[HSE06+D3(BJ)] Al4AsGaP4 in R3m, no. 160, at a pressure of 4 GPa: calculated smallest direct gap = 2.921 eV